DFT results

According to optB88-vdW, monoclinic bismuth titanate in #12 (P = 12 GPa) has an effective mass of electrons of 0.59 m0.